ordered Cd0.8Zn0.2Se (R3m), H_i, growth conditions most conducive to defect formation; r²SCAN+rVV10 with HSE06 band edges; formation energy (charge +1, Fermi level at VBM) 0.75 eV; formation energy (charge -1, Fermi level at VBM) 3.27 eV
YNiGa4 (Cmcm), (100)-oriented surface, YNiGa4-terminated, with YNiGa4 beneath; r²SCAN; surface energy σ 1.2 J/m²
zincblende gallium(III) arsenide (F-43m), Au_Ga, growth conditions most conducive to defect formation; r²SCAN with HSE06 band edges; formation energy with the Fermi level at midgap 1.20 eV
Sr3Ta6Si4O26 (P-62m), N on O's site, site 3g at 0.71 0 0.5, in the growth that favours it most; r²SCAN with HSE06 band edges (remark: further charges may be stable); formation energy with the Fermi level at midgap 2.34 eV
reidite (ZrSiO4) (I41/a), Si on Zr's site; HSE; (−/2−) thermodynamic transition level above the valence band edge 4.76 eV; (−/2−) thermodynamic transition level below the conduction band edge 1.22 eV
Mg2ZnP2 (P3m1), Eu_Zn, growth conditions most conducive to defect formation; r²SCAN with HSE06 band edges; formation energy with the Fermi level at midgap 2.24 eV
C8H6Br2Cl2CuN4 (P21/c), (011)-oriented surface, Cl-terminated, with N, half a layer of C2H2, C, Cl and C beneath; r²SCAN+rVV10; magnetization integrated within the sphere around each topmost Cu atom 0.56 μB
AlB2-type tantalum diboride, (10-11)-oriented surface, B-terminated, with Ta beneath; r²SCAN; outward relaxation of surface B atoms relative to the slab center -0.03 angstrom